Calculated properties

| Compound | Space group | System | Theory | Remark | Result |
|---|---|---|---|---|---|
| Mg3CdTe4 | P-43m, no. 215 | substitutional Pt impurity at the Cd site, alloy with ordered site occupancies | DD-RSH-CAM | - | nearest-neighbor Pt-Te distance (charge state 0) 2.67 Å; Pt dopant offset from the lattice site at q = 0 0.26 Å; nearest-neighbor Pt-Te distance (charge state -1) 2.70 Å; Pt dopant offset from the lattice site at q = -1 0.03 Å; nearest-neighbor Pt-Te distance (charge state -2) 2.64 Å; Pt dopant offset from the lattice site at q = -2 1.41 Å |
| monoclinic As2Te3 | - | substitutional Pt impurity at the As site, at the 4i position with 6 Te nearest neighbours at 2.87 Å on average | HSE06 hybrid DFT | this charge state isn't settled | nearest-neighbor Pt-Te distance (charge state +1) 2.64 Å; Pt dopant offset from the lattice site at q = +1 0.16 Å; nearest-neighbor Pt-Te distance (charge state -1) 2.59 Å; Pt dopant offset from the lattice site at q = -1 0.18 Å |